Simulation summary

Compound, Symmetry, Case, Method, Mean atomic volume [Å^3/atom]
thallium indium antimonide TlInSb4, "P6/mmm, #191", 2 + 2 superlattice, DFT (r2SCAN), 28.5